Computed values

crystal	space group	system	functional	remark	result
W4Mo3	I4/mmm	-	DFT-PBEsol	doubtful	average DOS within approximately ±0.2 eV of the Fermi level 0.480 states/eV per atom
PdTaNbS6	Cm	sheet, 1 layer	optB88-vdW	-	average DOS within approximately ±0.2 eV of the Fermi level 0.167 states/eV per atom
Li2AuGa(110)	F-43m, no. 216	t_film = 8.7 Å	DFT-r2SCAN	-	average DOS within approximately ±0.2 eV of the Fermi level 0.267 states/eV per atom
Ni2GeSi(010)	P21/m, no. 11	t_film = 3.4 Å	DFT-PBE	-	average DOS within approximately ±0.2 eV of the Fermi level 0.633 states/eV per atom
Janus PtSSe	-	freestanding sheet, 4-layer stack	PBE+D3(BJ)	doubtful	average DOS within approximately ±0.2 eV of the Fermi level 0.163 states/eV per atom
Co3Ni(110)	P4/mmm, no. 123	t_film = 5.2 Å	vdW-DF-cx	-	average DOS within approximately ±0.2 eV of the Fermi level 1.502 states/eV per atom; spin polarization P close to the Fermi level -81.78 %; maximum atom-resolved spin moment 1.820 μ_B
TiGeSi(110)	F222, no. 22	t_film = 6.4 Å	DFT (LDA)	-	average DOS within approximately ±0.2 eV of the Fermi level 0.481 states/eV per atom
Ga2PSb(11-20)	R-3m, no. 166	t_film = 7.4 Å	DFT-PBE	-	average DOS within approximately ±0.2 eV of the Fermi level 0.404 states/eV per atom
W4SeTe7	Pm	sheet, 2 layers	PBE+D3(BJ)	-	average DOS within approximately ±0.2 eV of the Fermi level 0.218 states/eV per atom
RuGe2	-	(111) thin film, thickness of about 14 Å, with substitution of the outermost Ge by Ir	DFT-r2SCAN	-	average DOS within approximately ±0.2 eV of the Fermi level 0.834 states/eV per atom
Zr2Zn	I4/mmm	(100) surface, 6.6 Å film	DFT-r2SCAN	-	average DOS within approximately ±0.2 eV of the Fermi level 1.387 states/eV per atom
La2Ni2In(100)	P4/mbm, no. 127	t_film = 11.3 Å	DFT-PBE	-	average DOS within approximately ±0.2 eV of the Fermi level 0.783 states/eV per atom
CaMnBi2(100)	P4/nmm, no. 129	t_film = 4.5 Å	DFT-PBE	not the ground state	average DOS within approximately ±0.2 eV of the Fermi level 0.466 states/eV per atom; maximum atom-resolved spin moment 3.939 μ_B
Cu3Al(001)	Pmmn, no. 59	t_film = 4.6 Å	DFT (LDA)	doubtful	average DOS within approximately ±0.2 eV of the Fermi level 0.358 states/eV per atom
VO2	-	(100) film, about 9 Å thick	PBEsol+U	-	average DOS within approximately ±0.2 eV of the Fermi level 0.247 states/eV per atom; spin polarization P close to the Fermi level 100 %; maximum atom-resolved spin moment 1.432 μ_B
B20 PtAl(001)	P213, no. 198	t_film = 4.9 Å	DFT-PBE	-	average DOS within approximately ±0.2 eV of the Fermi level 0.530 states/eV per atom
TaVC2(110)	P4/mmm, no. 123	t_film = 6.5 Å	DFT-PBEsol	-	average DOS within approximately ±0.2 eV of the Fermi level 0.638 states/eV per atom
BeVMn	Ama2	(010) surface, 7.7 Å film	DFT-PBEsol	doubtful	average DOS within approximately ±0.2 eV of the Fermi level 0.929 states/eV per atom
TiTaAl6(010)	C2/m, no. 12	t_film = 9.5 Å	DFT-PBE	-	average DOS within approximately ±0.2 eV of the Fermi level 0.585 states/eV per atom
TaSn3Se8	C2/m, no. 12	freestanding sheet, 2-layer stack	rev-vdW-DF2	doubtful	average DOS within approximately ±0.2 eV of the Fermi level 0.249 states/eV per atom
Mg3Lu(111)	Pm-3m, no. 221	t_film = 13.0 Å	DFT-PBE	doubtful	average DOS within approximately ±0.2 eV of the Fermi level 0.916 states/eV per atom
Ru2Pt2NiAl5	P4mm	(110) surface, 6.5 Å film	DFT-PBE	-	average DOS within approximately ±0.2 eV of the Fermi level 0.492 states/eV per atom
TaMo	-	(100) thin film, thickness of about 10 Å, with substitution of the outermost Ta by Nb	DFT-PBE	-	average DOS within approximately ±0.2 eV of the Fermi level 1.329 states/eV per atom
TiMo2S4	C2/m	(010) surface, 4.7 Å film	DFT-r2SCAN	-	average DOS within approximately ±0.2 eV of the Fermi level 0.335 states/eV per atom